At the LDA level, LiScS2 (space group P-6m2, No. 187) shows a cell volume per atom of 19.9 Å³ per atom.